DFT results

| crystal | symmetry | method | mean longitudinal polar phonon [meV] |
|---|---|---|---|
| Lu₁₅YO₂₄ | C2, #5 | r2SCAN meta-GGA | 70 |
| Cu₂HgO₄ | I4₁/a, #88 | r2SCAN meta-GGA | 29 |
| Y₂ZnS₄ thiospinel | - | r2SCAN meta-GGA | 39 |
| CaFe2O4-type SrSc₂O₄ | - | r2SCAN meta-GGA | 77 |
| BaCu₂Se₂ | Pnma, #62 | r2SCAN meta-GGA | 19 |
| AuPS4 | P-1 | r2SCAN+rVV10 and r2SCAN | 49 |
| CaAuF₅ | P1̄, #2 | r2SCAN meta-GGA | 32 |
| Y₂TeS₂ | Immm, #71 | r2SCAN+rVV10 and r2SCAN | 33 |